Simulation summary

According to rev-vdW-DF2, an ordered monolayer of the thiol C7H8S (R-SH → RS* + ½ H2, R = benzyl) on clean (100) facet of TiN (3.74 molecules per nm², 1 per cell) has a mean number of adsorbate–substrate bonds of 2 per molecule and an average length of the bonds between the molecule's sulfur and surface titanium of 2.62 Å.
According to rev-vdW-DF2, an ordered monolayer of the carboxylic acid C3H6O2 (R-COOH → RCOO* + ½ H2, R = ethyl) on clean Ag(111) (5.56 molecules per nm², 2 per cell) has a mean number of adsorbate–substrate bonds of 2.5 per molecule and an average length of the bonds between the molecule's oxygen and surface silver of 2.30 Å.
According to rev-vdW-DF2, an ordered monolayer of the carboxylic acid C3H6O2 (R-COOH → RCOO* + ½ H2, R = ethyl) on clean (110) facet of RuAl (3.99 molecules per nm², 1 per cell) (remark: r2SCAN+rVV10's magnetism here may be an artefact) has a mean number of adsorbate–substrate bonds of 2 per molecule and an average length of the bonds between the molecule's oxygen and surface ruthenium of 2.11 Å.
At the rev-vdW-DF2 level, an ordered monolayer of the carboxylic acid C7H6O2 (R-COOH → RCOO* + ½ H2, R = phenyl) on clean (110) facet of NiAl (3.46 molecules per nm², 2 per cell) shows a mean number of adsorbate–substrate bonds of 2 per molecule and an average length of the bonds between the molecule's oxygen and surface aluminum of 1.89 Å.
According to rev-vdW-DF2, an ordered monolayer of the phosphonic acid C6H7O3P (R-PO(OH)2 → RPO3H* + H*, R = phenyl, H* on a surface anion) on bare tetragonal SrTiO3(001), SrO-ended (4.95 molecules per nm², 3 per cell) has a mean number of adsorbate–substrate bonds of 4 per molecule and an average length of the bonds between the molecule's oxygen and surface strontium of 2.76 Å.
According to rev-vdW-DF2, an ordered monolayer of the thiol C7H8S (R-SH → RS* + ½ H2, R = benzyl) on clean Ta(110) (5.21 molecules per nm², 2 per cell) has a mean number of adsorbate–substrate bonds of 3.5 per molecule and an average length of the bonds between the molecule's sulfur and surface tantalum of 2.58 Å.
At the rev-vdW-DF2 level, an ordered monolayer of the thiol C6HF5S (R-SH → RS* + H*, R = pentafluorophenyl, H* on a surface anion) on clean rutile SnO2 (110) surface (3.11 molecules per nm², 2 per cell) (remark: sensitive to the slab's thickness) shows a mean number of adsorbate–substrate bonds of 1 per molecule and an average length of the bonds between the molecule's sulfur and surface tin of 2.57 Å.
At the rev-vdW-DF2 level, an ordered monolayer of the aminosilane C10H17NSi (O-H* + R-SiMe2(NMe2) → O-SiMe2R* + HNMe2, R = phenyl) on 4H-SiC(0001) surface with 1 ML OH (one per outermost Si atom) (2.44 molecules per nm², 1 per cell) (remark: on the hexagonally stacked one of this polytype's two terraces) shows a mean number of adsorbate–substrate bonds of 1 per molecule and a Si_ads–O_surf bond distance of 1.69 Å.